First-principles data

Crystal  Symmetry  System  Method  Remark  Bulk modulus [GPa]
Ti4SnSiN2  P-6m2  -  PET-OMat-S (machine-learned potential)  -  162
TaW4  I4/m  -  DFT-r2SCAN  -  295
Yb2NiPdSb2  P-4m2  -  DFT-PBEsol  doubtful: the cells may be in different spin or electronic states, so their differences needn't come from the stated change  86
Mg2Co3Ga  R-3m  -  DFT-r2SCAN  -  117
AuAgCl5  C2/m  -  SevenNet-0 (machine-learned potential)  doubtful: it relaxed to a cell whose proportions differ from the given one's by over 8%  11
Ag2ZnSiS2Te2  C2  -  PET-MAD-S 1.6 (machine-learned potential)  -  51
RhCo3Ni  Imm2  -  MACE-MPA-0 (machine-learned potential)  -  216
Mo3Au2  I4/mmm  -  PET-MAD-S 1.6 (machine-learned potential)  -  175
Al2SSeTe  Cm  at the lattice parameters of Ga2SSeTe  DFT-r2SCAN  -  31
Pb7Se3Te4  R-3m  ordered R-3m structure with 43% unlike-atom pairs  MACE-MPA-0 (machine-learned potential)  -  41
CrMnSe4  C2/m  -  rVV10  -  45
Nb3Co4Ge2Si2  Immm  -  DFT-r2SCAN  -  218
SnMo2Se8  P-3m1  -  rVV10  -  31
GeN  Pnnm  -  MACE-MPA-0 (machine-learned potential)  -  87
Ca3Cd2As4  C2/m  -  PET-OMat-S (machine-learned potential)  -  43
BaAu2SiS3Se  P1  -  MACE-MPA-0 (machine-learned potential)  -  19
YRu2Hg3  P6/mmm  at the lattice parameters of YRu2Zn3  DFT-PBEsol  -  348
Sc8Si  I4/mmm  -  MACE-MPA-0 (machine-learned potential)  -  60
Ta2CrOs  P4/mmm  -  PET-OMat-S (machine-learned potential)  -  248
Cu2AlGaO4  R-3m  -  DFT-r2SCAN  -  182
Zr2MnIr2RhAl2  P-4m2  -  MACE-MPA-0 (machine-learned potential)  -  171
Ta5Mo2  R-3m  -  PET-OMat-S (machine-learned potential)  -  205
PbGe4SiN8  I-4  -  DFT-r2SCAN  -  189
ordered MoSe1.5Te0.5  P-1  ordered P-1 structure with 46% unlike-atom pairs  rVV10  -  46